## Ir1 La1 P2 Pt1 in P4/nmm
r²SCAN results
principal component of the electric field gradient at the lanthanum site: -2.87 ×10²¹ V/m²
La-site field-gradient asymmetry parameter: 0.00
size of the La NMR quadrupolar coupling CQ: 14.3 MHz
highest NQR transition frequency for La: 3.06 MHz

## Au4 Ba1 Ca1 in P6/mmm
r²SCAN results
bandwidth of hyperbolic dispersion: 0.00 eV
mean ε2 over 800–2500 nm (interband only, no Drude term): 15

## Ag2 Ba1 H6 Sr1 in C2/c
r²SCAN results
volume per atom: 15.5 Å³ per atom

## B6 Ru1 Zr2 in Pbam
r²SCAN results
L*: 74
redness (a*): 2
b* value: 0.00
chroma (C*ab): 2

## Ca2Ta2O7 in Cmcm
r²SCAN results
number of electrons in occupied 5d states per Ta atom: 2.4
DOS-weighted average of E − E_VBM over occupied Ta 5d states: -3.84 eV
number of electrons in occupied 2p states per O atom: 5.0
DOS-weighted average of E − E_VBM over occupied O 2p states: -2.32 eV

## In2 Sc1 Te4 Y1 in P2/m
r2SCAN+rVV10 results
⟨q_Bader⟩(Y): 1.81 e
⟨q_Bader⟩(Sc): 1.67 e
⟨q_Bader⟩(In): 0.57 e
⟨q_Bader⟩(Te): -1.16 e

## Cs5AsS4Cl2 in Amm2
r2SCAN+rVV10 results
NN As–S separation: 2.17 Å
NN Cs–S separation: 3.38 Å
NN Cs–Cl separation: 3.42 Å

## La2MgPd5 in I4mm
r²SCAN results
ρλ along the worst axis: 30.4 ×10⁻¹⁶ Ω m²

## potassium tetrabromoindate (KInBr4) in Pnna
r2SCAN+rVV10 results
mh* (∥ a): 4.6 m0
b-axis hole mass mh,b: 7.1 m0
hole effective mass along the c axis: 9.0 m0

## C14H12CdN4OS2 in C2/c
r2SCAN+rVV10 shifted to the HSE06 gap results
optical absorption edge at 1 μm⁻¹ (direct transitions only): 4.10 eV
calculated E_onset − Eg: 0.02 eV
optical absorption edge at 10 μm⁻¹ (direct transitions only): 4.48 eV
α_dir(589 nm): 0.00 per μm
ideal solar cell efficiency for a 0.5 μm thick absorber with direct absorption only: 0.0 %

## C6H14N8O4S2 in C2/c
r2SCAN+rVV10 shifted to the HSE06 gap results
optical absorption edge at 1 μm⁻¹ (direct transitions only): 4.63 eV
calculated E_onset − Eg: 0.05 eV
optical absorption edge at 10 μm⁻¹ (direct transitions only): 4.78 eV
α_dir(589 nm): 0.00 per μm
ideal solar cell efficiency for a 0.5 μm thick absorber with direct absorption only: 0.0 %

## Al9 Au2 Ca3 in Immm
r²SCAN results
reflectance (λ = 450 nm): 61 %
reflectance (λ = 550 nm): 61 %
reflectance (λ = 633 nm): 60 %
reflectance (λ = 650 nm): 60 %

## Al4 Ba1 Pd2 Y1 in Amm2
r²SCAN results
principal component of the electric field gradient at the barium site: -8.78 ×10²¹ V/m²
Ba-site field-gradient asymmetry parameter: 0.62
size of the Ba NMR quadrupolar coupling CQ: 50.1 MHz
highest NQR transition frequency for Ba: 26.6 MHz
principal component of the electric field gradient at the yttrium site: -9.06 ×10²¹ V/m²
Y-site field-gradient asymmetry parameter: 0.85

## Ge2 Pt1 Sc2 in C2/m
r²SCAN results
DOS at EF with SOC: 0.66 per eV per atom

## K2NaZn2H5C4O14 in P2_1/c
r2SCAN+rVV10 results
effective mass of conduction electrons along a direction inclined 8° to the reciprocal lattice vector a*: 0.63 m0
electron effective mass at 8° from the c axis: 0.72 m0
b-axis electron effective mass: 0.74 m0

## Na3Ce2MnSe6 in C2/m
r2SCAN+rVV10 results
NN Mn–Se separation: 2.79 Å
NN Ce–Se separation: 2.89 Å
NN Na–Se separation: 2.98 Å

## Mn5 Si1 in Cmmm
r²SCAN results
elastic stiffness constant C11: 161 GPa
elastic stiffness constant C12: 65.4 GPa
elastic stiffness constant C13: 60.1 GPa
elastic stiffness constant C22: 119 GPa
elastic stiffness constant C23: 72.9 GPa
elastic stiffness constant C33: 153 GPa

## F2 Hf1 O6 P2 in P-3m1
r2SCAN+rVV10 results
bulk modulus B: 39 GPa

## Al1 Si1 Zr2 in Pmmn
r²SCAN results
principal component of the electric field gradient at the aluminum site: 0.81 ×10²¹ V/m²
Al-site field-gradient asymmetry parameter: 0.78
size of the Al NMR quadrupolar coupling CQ: 2.86 MHz
highest NQR transition frequency for Al: 0.785 MHz
principal component of the electric field gradient at the silicon site: -0.53 ×10²¹ V/m²
Si-site field-gradient asymmetry parameter: 0.88

## Pb4ScTa3O13 in R3m
r²SCAN results
calculated minimum direct band gap: 2.48 eV
bandgap calculated with spin–orbit coupling (SOC): 1.98 eV

## ScNi2RuC in P4/mmm
r²SCAN results
unscreened Drude plasma frequency ħω_p: 3.72 eV
lowest principal unscreened plasma frequency: 3.11 eV
lowest plasmon energy ħω_pl: 14.67 eV
opaque-surface solar absorptance α_sol: 50 %
T_vis of a 10 nm film: 23 %
bandwidth of hyperbolic dispersion: 0.00 eV

## Cr1 O5 Sr1 V1 in C2/c
r2SCAN+U results
linear pressure coefficient of Eg: -21.8 meV/GPa
calculated volume deformation potential of the band gap aV: 2.32 eV
calculated direct band gap deformation potential ∂Eg,dir/∂ln V: 1.95 eV
d ln μ/d ln V of the magnetic moment μ: 0.20
B: 106 GPa

## Co2 F2 O3 Te1 in Pnma
r2SCAN+U results
average spin moment ms per Co site including the moments it induces: 3 μ_B

## Ir2 Sb1 Sn1 in Pmc2_1
r²SCAN results
ρλ along the worst axis: 37.2 ×10⁻¹⁶ Ω m²

## Au6 Zn5 in Immm
r²SCAN results
unscreened Drude plasma frequency ħω_p: 7.85 eV
lowest principal unscreened plasma frequency: 7.23 eV
plasmonic quality factor −ε1/ε2 at 633 nm: 2.3
opaque-surface solar absorptance α_sol: 17 %
T_vis of a 10 nm film: 34 %
bandwidth of hyperbolic dispersion: 0.00 eV

## B3 Nb1 Y1 in P2_1/m
r²SCAN results
mean ε2 over 800–2500 nm (interband only, no Drude term): 30

## Al4 Ga3 W2 in C2/m
r²SCAN results
ρλ along the worst axis: 29.6 ×10⁻¹⁶ Ω m²

## La3Zn in P4/mmm
r²SCAN results
wavelength of the reflectance dip: 600 nm
reflectivity at the dip wavelength: 61 %

## La2 Na3 Pu1 S6 in C2/m
r2SCAN+rVV10 results
mh* (7° from c): 34 m0

## O8 Pr2 Se2 Ta3 in Pnnm
HSE results
remark: 4f levels left out
calculated minimum direct band gap: 2.02 eV
bandgap calculated with spin–orbit coupling (SOC): 1.96 eV
calculated min. direct gap (incl. SOC): 1.98 eV

## Cl3 Ga1 Sn1 in R-3
r2SCAN+rVV10 results
⟨q_Bader⟩(Ga): 0.74 e
⟨q_Bader⟩(Sn): 1.31 e
⟨q_Bader⟩(Cl): -0.68 e

## K3 Np1 S6 Sc2 in C2/m
r²SCAN results
volume per atom: 24.6 Å³ per atom